[r2SCAN] LuCoAl4 [Cmcm, #63]: DOS within ~0.4 eV of EF = 0.350 states/eV per atom
[r2SCAN] Co3RuAg6Cu6 [Pm, #6], +1% [100] uniaxial strain, lateral dimensions fixed: DOS within ~0.4 eV of EF = 0.486 states/eV per atom, spin polarisation of the electronic states near the Fermi level = -30.10 %, largest single-site spin moment (m_max) = 2.057 μ_B
[r2SCAN+SOC] PdPt3Se8 [R-3], +1.6% biaxial strain in the (0001) plane: DOS within ~0.4 eV of EF = 0.622 states/eV per atom
[r2SCAN] CaTaNbCo3 [I4/mmm, #139]: DOS within ~0.4 eV of EF = 0.532 states/eV per atom, spin polarisation of the electronic states near the Fermi level = 30.46 %, largest single-site spin moment (m_max) = 1.486 μ_B
[r2SCAN] ZrTiPt10 [C2/m]: DOS within ~0.4 eV of EF = 0.747 states/eV per atom
[r2SCAN] Ta2SnSi3C6 [P1, #1]: DOS within ~0.4 eV of EF = 0.236 states/eV per atom
[PBEsol] NbW2Mo3Co7 [R3m]: DOS within ~0.4 eV of EF = 1.171 states/eV per atom, spin polarisation of the electronic states near the Fermi level = -4.82 %, largest single-site spin moment (m_max) = 0.872 μ_B
[PBEsol+U] EuCd2 [Imma, #74]: DOS within ~0.4 eV of EF = 0.603 states/eV per atom, spin polarisation of the electronic states near the Fermi level = 2.27 %, largest single-site spin moment (m_max) = 6.760 μ_B
[r2SCAN] Ti7Rh6 [R-3m, #166]: DOS within ~0.4 eV of EF = 1.007 states/eV per atom
[TM] Ta2WVS8 [Imm2], at 0.5 GPa: DOS within ~0.4 eV of EF = 0.538 states/eV per atom
[PBEsol] VCrPt14 [Imm2, #44]: DOS within ~0.4 eV of EF = 1.346 states/eV per atom, spin polarisation of the electronic states near the Fermi level = 15.61 %, largest single-site spin moment (m_max) = 2.886 μ_B
[HSE06] Ni12AlAgCu2 [P-1, #2], biaxially strained by +3% in the (010) plane, cell otherwise fixed: DOS within ~0.4 eV of EF = 0.237 states/eV per atom, spin polarisation of the electronic states near the Fermi level = -3.16 %, largest single-site spin moment (m_max) = 0.954 μ_B
[r2SCAN] La4AgS7 [C2/m, #12], (010)-plane biaxial strain: +1.2% (remark: doubtful: a missing or small moment may come from starting with too little spin, or none): DOS within ~0.4 eV of EF = 0.058 states/eV per atom
[PBEsol+D3] C20H20F6O4PS12 [P-1, #2], under 0.5 GPa pressure: DOS within ~0.4 eV of EF = 0.067 states/eV per atom
[r2SCAN] BaCuTeO6 [P-31m]: DOS within ~0.4 eV of EF = 0.417 states/eV per atom, configurational energy (P312 ordering taken as zero) = 255.4 meV atom⁻¹
[r2SCAN] PtPd3Te2Se6 [P1]: DOS within ~0.4 eV of EF = 0.377 states/eV per atom
[r2SCAN] Mn3Pt4Ni4 [Immm, #71], (001)-plane biaxial strain: -0.75% (remark: not the ground state): DOS within ~0.4 eV of EF = 0.828 states/eV per atom, spin polarisation of the electronic states near the Fermi level = -17.98 %, largest single-site spin moment (m_max) = 3.780 μ_B
[rev-vdW-DF2] Zr3HfSe2Te6 [P2/m, #10], (010)-plane biaxial strain: +2.4%: DOS within ~0.4 eV of EF = 0.297 states/eV per atom, total energy per atom referenced to zero strain = 5.934 meV atom⁻¹, direction-averaged in-plane stress σip (positive for tension) = 1.271 GPa
[HSE06] Pt2GeSn [Pmmn, #59]: DOS within ~0.4 eV of EF = 0.319 states/eV per atom
[PBEsol] simple hexagonal Si [P6/mmm], started as P6/mmm: DOS within ~0.4 eV of EF = 0.374 states/eV per atom
[PBEsol] Ba2Cu2BiAs [P-6m2, #187], P-6m2-type order, 50% pairs of dissimilar atoms: DOS within ~0.4 eV of EF = 0.254 states/eV per atom, energy measured from that of the P-6m2 ordering with an unlike-pair fraction of 0% = -13.30 meV atom⁻¹
[r2SCAN-L] TiCoRhSi [Cmmm, #65], (001)-plane biaxial strain: +2%: DOS within ~0.4 eV of EF = 0.633 states/eV per atom
[r2SCAN] MoMnAs [P-43m, #215], uniaxially strained by +1.5% along [110]: DOS within ~0.4 eV of EF = 0.403 states/eV per atom, total energy per atom referenced to zero strain = 2.057 meV atom⁻¹, σ_uniaxial (tensile > 0) = 2.879 GPa
[HSE03] Nb3GaC2 [P6_3/mmc, #194]: DOS within ~0.4 eV of EF = 0.242 states/eV per atom
[LDA] SbGaN2 [P-3m1]: DOS within ~0.4 eV of EF = 0.174 states/eV per atom
[PBEsol] SnSi5 [P-3m1, #164], lattice fixed to that of GeSi5: DOS within ~0.4 eV of EF = 0.187 states/eV per atom
[r2SCAN] WSi2 [Pnma, #62], (001)-plane biaxial strain: +0.8%: DOS within ~0.4 eV of EF = 0.092 states/eV per atom, total energy per atom referenced to zero strain = 2.547 meV atom⁻¹, direction-averaged in-plane stress σip (positive for tension) = 3.538 GPa
[optB88-vdW] MnPd3Ag4 [Immm, #71], spin-unpolarized: DOS within ~0.4 eV of EF = 1.201 states/eV per atom
[r2SCAN+rVV10] Ti2ZrMoS8 [P2/m], -0.75% uniaxial strain along [100]: DOS within ~0.4 eV of EF = 0.287 states/eV per atom, spin polarisation of the electronic states near the Fermi level = 34.25 %, largest single-site spin moment (m_max) = 1.351 μ_B
[v2-sregTM] Y3Sc3AsS5 [Cm]: DOS within ~0.4 eV of EF = 0.464 states/eV per atom
[r2SCAN] ZrTaCoNi3 [R3m]: DOS within ~0.4 eV of EF = 1.038 states/eV per atom
[LAK] Ba3Tl2O6 [I4/mmm, #139]: DOS within ~0.4 eV of EF = 0.065 states/eV per atom